Task: estimate the rev-vdW-DF2//r²SCAN+rVV10 result for the etch step (*Ge)(*GeH)2GeBr + Br2(g) → (*Ge)(*GeH)GeBr2 + *GeHBr (Br2 breaking the Ge-Ge chain bond) on Ge(110), with one H on each top Ge atom (1.36 nm² cell) (remark: not checked against measurements).
Answer: reaction energy (from the separated reactants to the product, at the best site found) -0.18 eV

Task: estimate the PBEsol on HSE06 geometries result for a Zn atom occupying a Ga lattice site paired with an In atom occupying a Ga lattice site (Zn_Ga–In_Ga) in β-Ga2O3 (charge 0, spin 1/2, on the Ga site with 4 O at a mean 1.84 Å and the Ga site with 6 O at a mean 2.00 Å, about Cs symmetry, nucleus: Ga with 6 O at 1.88 to 2.10 Å, 4.35 Å from the atom with the most spin, mean of 2 alike) (remark: the isotropic part lacks core polarization).
Answer: isotropic ⁶⁹Ga hyperfine coupling a -7.24 MHz and axial ⁶⁹Ga hyperfine coupling b (A∥ = a + 2b) 0.95 MHz

Q: What does B3LYP-D4/C-PCM with no outer waters give for aqueous [VOF2(OH)2]²⁻ (distorted trigonal bipyramidal, doublet)?
A: The O-H bond length of the most positive H is 0.969 Å, the zero-point energy is 86.3 kJ/mol and the coordination number of V is 5.

Q: What does PBEsol ΔSCF on r²SCAN geometries give for a Si atom occupying an Al lattice site paired with a Ga atom occupying an Al lattice site (Si_Al–Ga_Al) in 2H-AlN (charge -1, atom: Si with 4 N at 1.68 to 1.80 Å, part of the defect) (remark: such values missed their lab check; the frozen core may make Si's shifts 10 to 20% too large)?
A: The core-level Si 2p binding-energy shift (relative to Si on Al's site at charge +1) is -1.34 eV.